Relaxed structures from a DFT study of interstitial Ru in GeSi3 (P-4m2)

They can include metastable forms and reference structures, such as a clean host or a free molecule. Learned potentials proposed many of the starting structures, and made any amorphous part.

A periodic cell (Ge24RuSi72, charge +2), relaxed in r2SCAN:
97
Lattice="7.7711 0 -10.9852 3.8855 11.6566 -5.4926 7.7711 3.8855 10.9852" pbc="T T T"
Si 9.721 7.778 -12.382
Si 9.712 11.647 -12.369
Si 13.605 11.636 -12.404
Ge 11.663 7.758 -10.986
Ge 11.667 11.649 -10.992
Si 7.697 1.933 -9.556
Si 7.785 5.828 -9.566
Si 11.643 5.833 -9.556
Si 7.785 9.702 -9.591
Si 11.669 9.704 -9.581
Si 15.542 13.596 -9.588
Si 9.719 1.933 -8.263
Si 9.711 5.847 -8.222
Si 9.716 9.714 -8.244
Si 13.608 9.707 -8.239
Si 13.608 13.594 -8.24
Si 5.823 3.885 -6.876
Si 9.713 3.892 -6.921
Si 5.832 7.752 -6.892
Si 9.715 7.786 -6.886
Si 13.597 7.764 -6.896
Si 5.834 11.585 -6.922
Si 9.735 11.667 -6.917
Si 13.596 11.651 -6.904
Ge 7.778 3.876 -5.503
Ge 11.651 3.868 -5.508
Ge 7.77 7.768 -5.493
Ge 11.658 7.77 -5.496
Ge 7.804 11.634 -5.484
Ge 11.662 11.65 -5.486
Ge 15.536 11.657 -5.498
Ge 19.396 15.516 -5.496
Si 3.899 1.941 -4.071
Si 7.795 1.935 -4.103
Si 3.896 5.833 -4.101
Si 7.776 5.818 -4.09
Si 11.631 5.818 -4.118
Si 3.904 9.698 -4.068
Si 7.757 9.693 -4.067
Si 11.655 9.704 -4.092
Si 15.527 9.708 -4.108
Si 11.681 13.594 -4.096
Si 15.548 13.595 -4.095
Si 5.854 1.937 -2.767
Si 13.57 5.819 -2.779
Si 13.602 9.71 -2.751
Si 17.482 9.755 -2.784
Si 1.94 1.943 -2.73
Si 5.827 5.818 -2.75
Si 9.713 5.822 -2.75
Si 5.831 9.684 -2.724
Si 9.719 9.71 -2.747
Si 9.771 13.597 -2.71
Si 13.615 13.594 -2.742
Si 17.483 13.605 -2.746
Si 5.846 3.862 -1.425
Si 9.714 3.88 -1.412
Si 13.581 3.894 -1.435
Si 1.942 3.953 -1.436
Si 5.842 7.744 -1.389
Si 13.577 7.747 -1.435
Si 9.715 7.763 -1.411
Si 9.721 11.64 -1.394
Si 13.597 11.646 -1.408
Ru 1.936 1.93 -0.005
Ge 3.911 3.9 0.002
Ge 7.776 3.88 0.003
Ge 11.657 3.878 -0.003
Ge 7.784 7.765 0.006
Ge 11.656 7.765 0
Ge 15.514 7.783 -0.014
Ge 11.665 11.648 0.003
Ge 15.538 11.642 -0.012
Ge 7.776 11.658 -0.005
Si 3.964 1.942 1.439
Si 7.771 5.821 1.398
Si 11.639 5.819 1.39
Si 7.772 9.711 1.397
Si 11.658 9.705 1.399
Si 11.648 13.594 1.393
Si 5.836 5.822 2.746
Si 9.708 5.822 2.746
Si 9.715 9.709 2.741
Si 13.594 9.696 2.744
Si 9.717 13.591 2.741
Si 13.601 13.555 2.718
Si 13.552 5.826 2.778
Si 5.836 3.897 4.104
Si 9.715 3.883 4.087
Si 9.707 7.764 4.083
Si 9.704 11.651 4.082
Ge 7.786 3.885 5.501
Ge 11.642 3.883 5.502
Ge 7.775 7.76 5.491
Ge 11.637 7.768 5.498
Ge 11.649 11.662 5.477
Si 7.756 5.825 6.908

A periodic cell (Ge24RuSi72, atomic moments summing to 1.5 μB), relaxed in r2SCAN:
97
Lattice="7.7711 0 -10.9852 3.8855 11.6566 -5.4926 7.7711 3.8855 10.9852" pbc="T T T"
Si 9.716 9.723 -13.726
Si 9.715 7.784 -12.382
Si 9.71 11.656 -12.375
Si 13.6 11.659 -12.408
Ge 7.772 7.768 -10.985
Ge 11.659 7.769 -10.982
Ge 11.665 11.655 -10.991
Si 7.707 1.943 -9.557
Si 7.775 5.834 -9.569
Si 11.651 5.836 -9.566
Si 7.775 9.709 -9.584
Si 11.662 9.714 -9.584
Si 15.542 13.598 -9.588
Si 9.715 1.944 -8.26
Si 5.828 5.822 -8.232
Si 9.711 5.837 -8.23
Si 9.718 9.717 -8.243
Si 13.604 9.715 -8.239
Si 5.821 3.887 -6.883
Si 9.714 3.884 -6.915
Si 5.83 7.762 -6.891
Si 9.716 7.78 -6.892
Si 13.606 7.773 -6.895
Si 5.831 11.601 -6.914
Si 9.725 11.666 -6.91
Si 13.602 11.659 -6.899
Ge 3.882 0.004 -5.478
Ge 3.878 3.883 -5.48
Ge 7.777 3.883 -5.5
Ge 11.652 3.882 -5.501
Ge 3.887 7.776 -5.494
Ge 7.773 7.771 -5.491
Ge 11.661 7.773 -5.495
Ge 7.803 11.63 -5.49
Ge 11.66 11.657 -5.495
Ge 15.542 11.659 -5.495
Ge 19.399 15.516 -5.492
Si 3.882 1.944 -4.069
Si 7.781 1.941 -4.098
Si 3.89 5.833 -4.093
Si 7.776 5.824 -4.095
Si 11.649 5.826 -4.099
Si 3.892 9.708 -4.076
Si 7.766 9.704 -4.077
Si 11.657 9.714 -4.092
Si 15.54 9.716 -4.094
Si 11.675 13.6 -4.094
Si 15.55 13.6 -4.089
Si 5.839 1.945 -2.759
Si 5.833 5.827 -2.752
Si 13.591 5.829 -2.758
Si 17.487 9.748 -2.761
Si 1.943 1.945 -2.723
Si 9.717 1.945 -2.748
Si 9.714 5.827 -2.746
Si 5.829 9.705 -2.737
Si 9.716 9.712 -2.746
Si 13.599 9.716 -2.749
Si 9.752 13.6 -2.726
Si 13.611 13.602 -2.743
Si 1.943 3.947 -1.422
Si 5.838 3.879 -1.416
Si 9.715 3.886 -1.404
Si 13.591 3.893 -1.418
Si 5.83 7.762 -1.399
Si 9.715 7.77 -1.404
Si 13.588 7.765 -1.417
Si 9.717 11.649 -1.399
Si 13.601 11.657 -1.404
Ru 1.941 1.942 0.015
Ge 3.915 3.914 0.003
Ge 7.772 3.888 -0.001
Ge 11.657 3.884 -0.001
Ge 7.774 7.772 0.001
Ge 11.656 7.769 0.001
Ge 15.512 7.798 -0.001
Ge 11.659 11.65 0.001
Ge 7.766 11.658 -0.008
Si 3.95 1.945 1.429
Si 7.768 5.829 1.403
Si 11.643 5.826 1.401
Si 7.773 9.716 1.4
Si 11.66 9.71 1.407
Si 11.653 13.594 1.398
Si 9.706 5.829 2.75
Si 9.715 9.715 2.747
Si 9.713 13.599 2.742
Si 13.599 13.571 2.732
Si 5.83 5.83 2.75
Si 13.565 5.829 2.769
Si 5.835 3.892 4.099
Si 9.717 3.888 4.095
Si 9.713 7.772 4.092
Si 9.715 11.659 4.089
Ge 7.779 3.89 5.503
Ge 7.774 7.768 5.5
Si 7.776 5.829 6.913

A periodic cell (Ge24RuSi72, charge +1, atomic moments summing to 0.7 μB), relaxed in r2SCAN:
97
Lattice="7.7711 0 -10.9852 3.8855 11.6566 -5.4926 7.7711 3.8855 10.9852" pbc="T T T"
Si 9.719 9.724 -13.739
Si 9.72 7.785 -12.39
Si 9.715 11.649 -12.379
Si 13.602 11.65 -12.389
Ge 7.775 7.76 -10.993
Ge 11.657 7.759 -10.984
Ge 11.66 11.646 -10.985
Si 7.787 5.826 -9.568
Si 11.639 5.827 -9.56
Si 7.78 9.705 -9.591
Si 11.66 9.704 -9.578
Si 15.546 13.598 -9.583
Si 7.715 1.94 -9.539
Si 9.715 1.938 -8.239
Si 9.71 5.832 -8.216
Si 9.711 9.715 -8.238
Si 13.604 9.71 -8.24
Si 13.606 13.599 -8.239
Si 5.824 3.885 -6.888
Si 9.714 3.884 -6.899
Si 5.834 7.752 -6.9
Si 9.714 7.78 -6.887
Si 13.598 7.766 -6.903
Si 5.836 11.604 -6.941
Si 9.722 11.672 -6.914
Si 13.597 11.654 -6.903
Ge 7.771 3.881 -5.495
Ge 11.656 3.878 -5.497
Ge 7.768 7.772 -5.491
Ge 11.66 7.77 -5.496
Ge 7.791 11.635 -5.49
Ge 11.657 11.652 -5.494
Ge 15.54 11.658 -5.5
Ge 19.414 15.529 -5.494
Si 3.889 1.942 -4.088
Si 7.787 1.935 -4.098
Si 3.895 5.835 -4.102
Si 7.773 5.824 -4.089
Si 11.644 5.824 -4.105
Si 3.908 9.71 -4.074
Si 7.758 9.704 -4.068
Si 11.658 9.708 -4.093
Si 15.535 9.712 -4.105
Si 11.678 13.595 -4.099
Si 15.551 13.597 -4.097
Si 5.839 1.941 -2.772
Si 13.591 5.825 -2.775
Si 17.487 9.755 -2.776
Si 5.827 5.821 -2.747
Si 9.713 5.825 -2.747
Si 5.83 9.701 -2.722
Si 9.719 9.712 -2.748
Si 13.605 9.711 -2.75
Si 9.762 13.595 -2.724
Si 13.614 13.599 -2.748
Si 1.942 3.939 -1.451
Si 5.833 3.863 -1.421
Si 9.716 3.884 -1.406
Si 13.596 3.899 -1.426
Si 5.835 7.753 -1.392
Si 9.717 7.767 -1.408
Si 13.591 7.751 -1.427
Si 9.718 11.643 -1.396
Si 13.605 11.653 -1.41
Ru 1.945 1.939 0.01
Ge 3.898 3.896 0
Ge 7.77 3.883 -0.003
Ge 11.663 3.883 -0.003
Ge 7.78 7.768 0.004
Ge 11.661 7.768 -0.002
Ge 15.526 7.784 -0.009
Ge 11.667 11.648 -0.004
Ge 7.774 11.657 0
Ge 15.538 15.54 0.002
Si 3.944 1.94 1.449
Si 7.767 5.823 1.398
Si 11.638 5.824 1.395
Si 7.773 9.712 1.4
Si 11.658 9.708 1.4
Si 11.651 13.592 1.391
Si 5.83 5.82 2.743
Si 9.705 5.825 2.746
Si 9.716 9.712 2.743
Si 13.6 9.697 2.74
Si 9.721 13.598 2.744
Si 13.6 13.559 2.721
Si 13.556 5.825 2.767
Si 5.831 3.889 4.097
Si 9.718 3.884 4.086
Si 9.71 7.77 4.085
Si 9.713 11.657 4.085
Ge 7.779 3.882 5.492
Ge 7.77 7.767 5.487
Ge 11.648 7.771 5.492
Ge 11.66 11.667 5.481
Si 7.768 5.826 6.891
Si 9.713 5.827 8.232

A periodic cell (Ge12RuSi36, charge +2), relaxed in r2SCAN with forces of up to 0.13 eV/Å left:
49
Lattice="-3.8855 -7.7711 -5.4926 3.8855 -7.7711 5.4926 -7.7711 3.8855 5.4926" pbc="T T T"
Si -5.81 -5.837 -2.687
Si -1.866 -11.639 -1.394
Si -5.793 -7.782 -1.366
Si -1.86 -7.757 -1.359
Si -5.789 -3.878 -1.387
Si -1.905 -3.875 -1.384
Ge -3.834 -11.629 0.021
Ge -7.735 -7.793 0.025
Ge -3.835 -7.791 0.018
Ge -3.851 -3.86 0.012
Ge -7.732 -3.844 0.011
Ge 0.043 -11.774 0.11
Si -3.862 -9.706 1.433
Si 0.041 -9.636 1.405
Si -7.754 -5.825 1.385
Si -3.792 -5.822 1.393
Si -7.747 -1.914 1.39
Si -3.863 -1.933 1.419
Si -0.015 -1.911 1.424
Si 0.038 -13.662 1.534
Si 0.066 -5.712 1.471
Si -5.817 -9.727 2.74
Si -1.908 -9.72 2.742
Si -9.72 -5.794 2.714
Si -5.737 -5.805 2.681
Si -5.818 -1.928 2.735
Si -1.88 -5.822 2.776
Si -9.628 -1.934 2.777
Si -1.942 -1.933 2.777
Ru -7.694 -5.887 4.039
Si -5.793 -11.655 4.111
Si -5.85 -7.802 4.099
Si -1.901 -7.771 4.089
Si 1.96 -7.761 4.105
Si -5.795 -3.869 4.086
Si -1.896 -3.881 4.097
Si -5.784 0.009 4.104
Ge -7.733 -11.626 5.495
Ge 0.024 -7.763 5.508
Ge -3.865 -7.748 5.471
Ge -3.841 -3.91 5.497
Ge -7.721 0.046 5.494
Ge -7.699 -3.747 5.579
Si -3.827 -5.831 6.91
Si 0.06 -5.818 6.906
Si -3.852 -1.967 6.887
Si -5.772 -5.83 8.233
Si -1.882 -5.823 8.243
Si -5.75 -1.93 8.252

A periodic cell (Ge24RuSi72, atomic moments summing to 1.5 μB), relaxed in r2SCAN:
97
Lattice="7.7711 0 -10.9852 3.8855 11.6566 -5.4926 7.7711 3.8855 10.9852" pbc="T T T"
Si 9.728 7.771 -12.388
Si 9.704 11.654 -12.391
Si 13.582 11.657 -12.397
Ge 7.811 7.771 -10.957
Ge 11.67 7.768 -10.986
Ge 11.644 11.654 -10.991
Si 7.767 1.947 -9.587
Si 7.772 5.816 -9.579
Si 11.658 5.826 -9.586
Si 7.771 9.731 -9.576
Si 11.655 9.718 -9.584
Si 15.539 13.612 -9.578
Si 9.715 1.939 -8.25
Si 5.828 5.82 -8.241
Si 9.713 5.814 -8.246
Si 9.714 9.717 -8.242
Si 13.596 9.711 -8.242
Si 5.826 3.882 -6.893
Si 9.713 3.879 -6.899
Si 5.825 7.772 -6.901
Si 9.698 7.766 -6.913
Si 13.608 7.765 -6.91
Si 5.821 11.66 -6.899
Si 9.696 11.661 -6.898
Si 13.616 11.66 -6.9
Ge 7.773 3.884 -5.496
Ge 11.658 3.878 -5.508
Ge 11.654 7.728 -5.537
Ge 7.768 7.776 -5.498
Ge 7.76 11.656 -5.499
Ge 11.657 11.661 -5.541
Ge 15.55 11.655 -5.499
Si 11.656 9.663 -4.151
Si 3.877 1.945 -4.097
Si 7.767 1.944 -4.091
Si 3.878 5.836 -4.098
Si 7.77 5.835 -4.096
Si 11.657 5.819 -4.096
Si 3.881 9.717 -4.095
Si 7.778 9.726 -4.093
Si 15.531 9.728 -4.087
Si 15.532 13.592 -4.09
Si 11.653 13.661 -4.144
Si 5.82 1.941 -2.758
Si 9.711 1.945 -2.75
Si 5.824 5.832 -2.761
Si 9.716 5.837 -2.758
Si 5.829 9.713 -2.758
Si 9.719 9.718 -2.75
Si 13.59 9.717 -2.75
Si 17.481 9.714 -2.752
Si 9.714 13.594 -2.755
Si 17.48 13.594 -2.751
Si 13.593 5.831 -2.748
Ru 11.656 11.652 -2.741
Si 13.592 13.589 -2.748
Si 1.937 3.887 -1.408
Si 5.811 3.892 -1.42
Si 9.719 3.896 -1.414
Si 13.592 3.889 -1.398
Si 5.832 7.775 -1.412
Si 9.727 7.781 -1.409
Si 13.588 7.779 -1.407
Si 9.653 11.659 -1.354
Si 13.654 11.658 -1.349
Ge 3.881 3.881 -0.007
Ge 7.767 3.923 -0.043
Ge 11.649 3.879 0.002
Ge 15.537 3.886 -0.004
Ge 7.777 7.78 -0.019
Ge 11.658 7.761 -0.004
Ge 15.535 7.768 -0.013
Ge 7.728 11.659 0.022
Ge 11.654 11.653 0.041
Si 3.89 1.938 1.399
Si 7.773 5.843 1.391
Si 11.652 5.828 1.405
Si 7.768 9.712 1.407
Si 11.654 9.697 1.406
Si 11.653 13.62 1.403
Si 5.834 5.82 2.732
Si 9.707 5.823 2.742
Si 13.596 5.823 2.742
Si 9.712 9.707 2.744
Si 9.712 13.603 2.744
Si 13.595 13.6 2.743
Si 5.836 3.881 4.084
Si 9.699 3.878 4.083
Si 9.707 7.769 4.092
Si 9.715 11.659 4.082
Ge 7.768 3.893 5.488
Ge 11.645 3.885 5.479
Ge 7.764 7.778 5.495
Ge 11.652 7.771 5.487
Ge 11.654 11.658 5.482
Si 7.762 5.836 6.896
Si 9.707 5.828 8.232

A periodic cell (Ge12RuSi36, charge +1, atomic moments summing to 0.8 μB), relaxed in r2SCAN with forces of up to 0.12 eV/Å left:
49
Lattice="-3.8855 -7.7711 -5.4926 3.8855 -7.7711 5.4926 -7.7711 3.8855 5.4926" pbc="T T T"
Si -5.808 -5.82 -2.753
Si -1.94 -9.657 -2.704
Si -1.849 -3.854 -1.452
Si -1.924 -11.621 -1.39
Si -5.821 -7.749 -1.412
Si -1.958 -7.729 -1.355
Si -5.82 -3.862 -1.439
Ge -7.823 -3.87 -0.084
Ge -3.79 -3.856 -0.088
Ge -0.02 -15.515 0.021
Ge -3.866 -11.626 0.009
Ge 0.01 -11.629 0.024
Ge -7.723 -7.709 0.021
Ge -3.913 -7.73 0.022
Ge -0.01 -7.739 0.027
Si 0.023 -13.578 1.409
Si -3.884 -9.686 1.412
Si 0.011 -9.687 1.408
Si -3.902 -5.773 1.421
Si 0.002 -5.795 1.415
Si -3.887 -1.932 1.411
Si 0.011 -1.91 1.414
Si -7.746 -5.763 1.471
Ru -5.841 -3.872 1.486
Si -7.712 -1.942 1.455
Si -5.825 -9.675 2.743
Si -1.936 -9.676 2.741
Si -1.949 -5.776 2.753
Si 1.942 -5.788 2.763
Si -9.684 -1.947 2.754
Si -1.939 -1.932 2.755
Si -5.792 -1.846 2.846
Si -5.811 -5.859 2.858
Si -5.891 -11.628 4.06
Si -1.94 -7.738 4.064
Si 1.944 -7.745 4.092
Si -1.926 -3.855 4.108
Si -5.837 -3.838 4.129
Si -5.788 0.096 4.141
Si -5.802 -7.798 4.151
Ge -3.834 -7.773 5.502
Ge -0.015 -7.758 5.48
Ge -3.868 -3.849 5.495
Ge -7.738 0.031 5.521
Si -3.867 -5.811 6.886
Si 0.02 -5.812 6.89
Si -3.889 -1.901 6.908
Si -5.807 -5.785 8.226
Si -1.925 -5.8 8.221

A periodic cell (Ge12RuSi36, charge +2), relaxed in HSE06:
49
Lattice="-3.8855 -7.7711 -5.4926 3.8855 -7.7711 5.4926 -7.7711 3.8855 5.4926" pbc="T T T"
Si -1.94 -9.728 -2.722
Si -5.878 -5.826 -2.711
Si -1.949 -11.679 -1.399
Si -5.822 -7.78 -1.393
Si -1.949 -7.786 -1.419
Si -5.823 -3.855 -1.415
Si -1.952 -3.867 -1.419
Ge -3.889 -11.64 0.018
Ge -7.765 -7.767 0.009
Ge -3.88 -7.769 0.001
Ge -7.787 -3.902 -0.029
Ge -3.886 -3.875 -0.007
Ge -0.01 -3.882 -0.01
Ge -0.027 -0.013 0.013
Si -0.064 -13.593 1.437
Si -3.865 -9.696 1.418
Si 0.033 -9.687 1.414
Si -7.809 -5.827 1.41
Si -3.872 -5.823 1.371
Si -0.03 -5.824 1.388
Si 0.021 -1.952 1.421
Si -7.708 -1.948 1.435
Si -3.848 -1.947 1.391
Si -1.917 -9.713 2.73
Si -5.825 -5.804 2.679
Si -1.958 -5.825 2.746
Si 1.916 -5.82 2.724
Si -9.695 -1.936 2.743
Si -5.809 -9.785 2.771
Si 1.947 -9.691 2.769
Si -5.768 -1.977 2.758
Si -1.928 -1.94 2.755
Si -5.856 -11.753 4.049
Si -1.923 -7.783 4.065
Si -5.824 -7.703 4.061
Si 1.924 -7.734 4.08
Si -5.82 -3.922 4.108
Si -1.93 -3.885 4.091
Si -5.831 -0.037 4.106
Ru -5.829 -9.676 5.522
Ge -3.865 -7.755 5.488
Ge -0.002 -7.767 5.511
Ge -7.765 -7.726 5.488
Ge -7.775 -3.879 5.475
Ge -3.862 -3.879 5.506
Si -3.91 -5.821 6.914
Si -0.015 -5.817 6.881
Si -3.89 -1.926 6.928
Si -1.956 -5.912 8.218

A periodic cell (Ge12RuSi36, charge +1, net moment 1 μB), relaxed in HSE06:
49
Lattice="-3.8855 -7.7711 -5.4926 3.8855 -7.7711 5.4926 -7.7711 3.8855 5.4926" pbc="T T T"
Si -1.936 -9.717 -2.717
Si -5.874 -5.83 -2.716
Si -1.936 -5.824 -2.717
Si -1.933 -11.675 -1.404
Si -5.831 -7.779 -1.392
Si -1.94 -7.778 -1.394
Si -5.83 -3.859 -1.415
Si -1.949 -3.871 -1.395
Ge -3.88 -11.659 0.001
Ge -7.776 -7.764 0.007
Ge -3.886 -7.769 0.004
Ge -7.784 -3.901 -0.019
Ge -3.892 -3.881 0.001
Ge -0.006 -3.878 0.008
Ge -0.006 -0.011 0.016
Si -3.875 -9.715 1.387
Si 0.028 -9.705 1.407
Si -7.799 -5.825 1.412
Si -3.881 -5.826 1.388
Si -0.006 -5.826 1.399
Si -7.729 -1.94 1.449
Si -3.865 -1.944 1.391
Si 0.02 -1.946 1.429
Si -0.048 -13.595 1.459
Si -5.82 -9.725 2.731
Si -1.932 -9.718 2.717
Si -5.831 -5.79 2.712
Si -1.947 -5.83 2.746
Si 1.945 -9.707 2.767
Si -5.784 -1.946 2.764
Si -1.938 -1.941 2.752
Si -5.843 -11.707 4.033
Si -5.823 -7.73 4.028
Si -1.932 -7.791 4.061
Si 1.943 -7.749 4.083
Si -5.823 -3.892 4.099
Si -1.933 -3.891 4.085
Si -5.836 -0.001 4.102
Ru -5.819 -9.707 5.533
Ge -7.761 -7.756 5.499
Ge -3.873 -7.77 5.48
Ge 0 -7.773 5.497
Ge -7.765 -3.879 5.493
Ge -3.873 -3.892 5.492
Si -3.914 -5.835 6.899
Si -0.012 -5.828 6.879
Si -3.889 -1.945 6.891
Si -1.961 -5.873 8.208
Si -5.829 -1.939 8.227

A periodic cell (Ge12RuSi36, net moment 2 μB), relaxed in HSE06 with forces of up to 0.11 eV/Å left:
49
Lattice="-3.8855 -7.7711 -5.4926 3.8855 -7.7711 5.4926 -7.7711 3.8855 5.4926" pbc="T T T"
Si -1.939 -9.717 -2.736
Si -5.863 -5.834 -2.722
Si -1.949 -11.661 -1.404
Si -5.832 -7.779 -1.392
Si -1.942 -7.769 -1.418
Si -5.825 -3.876 -1.412
Si -1.942 -3.879 -1.422
Ge -3.891 -11.657 0.01
Ge -0.01 -11.627 0.001
Ge -7.771 -7.775 0.023
Ge -3.879 -7.775 0.002
Ge -7.758 -3.911 0.005
Ge -3.876 -3.879 -0.01
Ge -0.003 -3.879 -0.005
Ge -0.022 -0.02 0.011
Si -0.061 -13.594 1.435
Si -3.885 -9.714 1.407
Si 0.008 -9.699 1.398
Si -7.78 -5.834 1.414
Si -3.879 -5.823 1.385
Si -0.002 -5.821 1.393
Si -7.715 -1.945 1.433
Si -3.866 -1.945 1.392
Si 0.011 -1.947 1.411
Si -1.936 -9.717 2.738
Si 1.937 -9.707 2.748
Si -5.82 -5.801 2.726
Si -1.943 -5.826 2.743
Si 1.935 -5.826 2.748
Si -9.706 -1.939 2.739
Si -5.826 -9.725 2.758
Si -5.787 -1.942 2.765
Si -1.937 -1.945 2.752
Si -5.827 -7.723 4.042
Si -5.83 -11.706 4.052
Si -1.936 -7.778 4.07
Si 1.937 -7.764 4.081
Si -5.819 -3.887 4.096
Si -1.943 -3.89 4.09
Si -5.82 -0.003 4.101
Ru -5.829 -9.707 5.531
Ge -3.862 -7.758 5.49
Ge -0.002 -7.775 5.497
Ge -7.77 -3.874 5.485
Ge -3.88 -3.891 5.504
Si -3.9 -5.833 6.898
Si -0.014 -5.833 6.886
Si -3.891 -1.95 6.908
Si -1.954 -5.858 8.227

A periodic cell (Ge12RuSi36, charge -1, net moment 1 μB), relaxed in HSE06 with forces of up to 0.14 eV/Å left:
49
Lattice="-3.8855 -7.7711 -5.4926 3.8855 -7.7711 5.4926 -7.7711 3.8855 5.4926" pbc="T T T"
Si -1.931 -9.726 -2.719
Si -5.874 -5.857 -2.724
Si -1.936 -11.688 -1.405
Si -5.83 -7.797 -1.383
Si -1.939 -7.763 -1.412
Si -5.827 -3.901 -1.406
Si -1.939 -3.929 -1.411
Ge -0.01 -11.671 0.015
Ge -7.768 -7.788 0.034
Ge -3.871 -7.801 0.01
Ge -0.001 -7.79 0.008
Ge -7.754 -3.914 0.017
Ge -3.876 -3.899 -0.002
Ge 0.001 -3.894 0.009
Ge -0.006 -0.025 0.019
Si -0.079 -13.62 1.45
Si -3.897 -9.74 1.411
Si 0.015 -9.738 1.405
Si -7.77 -5.843 1.422
Si -3.891 -5.847 1.396
Si -0.001 -5.844 1.399
Si -3.866 -1.964 1.406
Si 0.026 -1.955 1.417
Si -7.702 -1.969 1.454
Si -1.938 -9.738 2.739
Si -1.946 -5.851 2.748
Si -9.715 -1.96 2.716
Si -5.826 -9.729 2.774
Si 1.938 -9.74 2.771
Si -5.821 -5.831 2.762
Si -5.787 -1.955 2.787
Si -1.925 -1.966 2.757
Si -5.819 -11.69 4.062
Si -5.829 -7.766 4.05
Si -1.943 -7.802 4.084
Si 1.954 -7.783 4.09
Si -5.817 -3.903 4.111
Si -1.941 -3.914 4.097
Si -5.815 -0.01 4.112
Ge -3.868 -7.801 5.505
Ge 0.004 -7.797 5.501
Ge -3.881 -3.928 5.514
Ge 0.005 -3.911 5.502
Ru -5.828 -9.722 5.616
Si -3.903 -5.872 6.905
Si -0.032 -5.854 6.895
Si -3.871 -1.976 6.902
Si -5.824 -1.965 8.234
Si -1.966 -5.852 8.25

A periodic cell (Ge12RuSi36, charge -2), relaxed in HSE06 with forces of up to 0.17 eV/Å left:
49
Lattice="-3.8855 -7.7711 -5.4926 3.8855 -7.7711 5.4926 -7.7711 3.8855 5.4926" pbc="T T T"
Si -5.875 -5.84 -2.727
Si -1.928 -11.674 -1.402
Si -5.837 -7.779 -1.392
Si -1.939 -7.736 -1.425
Si -5.834 -3.886 -1.411
Si -1.932 -3.906 -1.432
Ge 0.007 -15.514 0.017
Ge -3.879 -11.664 0.012
Ge -7.764 -7.771 0.041
Ge -3.872 -7.781 0.005
Ge 0.001 -7.773 0.002
Ge -7.775 -3.875 0.007
Ge -3.866 -3.878 -0.02
Si -3.911 -9.72 1.418
Si 0.026 -9.73 1.391
Si -7.767 -5.812 1.406
Si -3.891 -5.816 1.386
Si -0.005 -5.821 1.392
Si -7.719 -1.946 1.442
Si -3.874 -1.948 1.4
Si 0.044 -1.912 1.399
Si -0.083 -13.578 1.474
Si -1.934 -9.728 2.728
Si -5.817 -5.799 2.745
Si -1.951 -5.831 2.744
Si -9.718 -1.937 2.701
Si -1.916 -1.94 2.736
Si -5.844 -9.713 2.775
Si -9.689 -5.822 2.769
Si -5.805 -1.929 2.772
Si -5.826 -11.675 4.026
Si -5.855 -7.732 3.988
Si -1.954 -7.79 4.079
Si 1.96 -7.765 4.093
Si -5.819 -3.875 4.099
Si -1.934 -3.887 4.087
Si -5.808 0.004 4.11
Ge -7.758 -7.777 5.493
Ge -3.903 -7.798 5.473
Ge 0.002 -7.782 5.499
Ge -3.881 -3.916 5.501
Ge -7.768 0.023 5.495
Ru -5.862 -9.696 5.567
Si -3.896 -5.869 6.875
Si -0.035 -5.843 6.893
Si -3.878 -1.966 6.899
Si -5.816 -5.831 8.246
Si -1.968 -5.838 8.245
Si -5.829 -1.95 8.231

A periodic cell (Ge12RuSi36), relaxed in HSE06 with forces of up to 0.13 eV/Å left:
49
Lattice="-3.8855 -7.7711 -5.4926 3.8855 -7.7711 5.4926 -7.7711 3.8855 5.4926" pbc="T T T"
Ge -3.871 -7.798 -5.468
Si -1.933 -9.727 -2.711
Si -5.877 -5.856 -2.716
Si -1.943 -5.847 -2.738
Si -1.929 -11.688 -1.398
Si -5.833 -7.797 -1.381
Si -1.938 -7.779 -1.39
Si -5.83 -3.888 -1.408
Si -1.943 -3.909 -1.394
Ge 0.007 -11.672 0.023
Ge -3.88 -7.794 0.012
Ge 0.008 -7.784 0.013
Ge -7.779 -3.926 -0.003
Ge -3.888 -3.905 0.004
Ge -0.001 -3.897 0.015
Si -3.887 -9.742 1.393
Si 0.022 -9.731 1.41
Si -7.782 -5.851 1.426
Si -3.885 -5.849 1.403
Si 0.006 -5.845 1.408
Si -3.867 -1.964 1.398
Si 0.021 -1.96 1.436
Si -0.065 -13.616 1.471
Si -7.719 -1.978 1.458
Si -5.822 -9.72 2.748
Si -1.939 -9.739 2.725
Si -5.826 -5.813 2.748
Si 1.943 -9.734 2.775
Si -1.941 -5.851 2.752
Si -5.785 -1.958 2.778
Si -1.938 -1.962 2.761
Si -5.823 -7.76 4.035
Si -5.826 -11.693 4.05
Si -1.938 -7.812 4.072
Si 1.962 -7.777 4.097
Si -5.819 -3.897 4.11
Si -1.939 -3.915 4.094
Si -5.828 -0.006 4.107
Ge -3.872 -7.813 5.497
Ge 0.006 -7.796 5.498
Ge -3.878 -3.93 5.508
Ge 0.005 -3.918 5.497
Ge -3.89 -0.019 5.518
Ru -5.823 -9.717 5.607
Si -3.909 -5.877 6.906
Si -0.023 -5.854 6.889
Si -3.88 -1.98 6.897
Si -1.962 -5.862 8.229
Si -5.818 -1.96 8.242
